Simulation summary

At the DFT-r2SCAN level, ZrTi2Ga in #10 shows an ε′(633 nm) of 4.3 and an imaginary part of the relative permittivity at 633 nm of 24. At the DFT-r2SCAN level, PaIrPd2 in P4/mmm shows an ε′(633 nm) of 21 and an imaginary part of the relative permittivity at 633 nm of 25.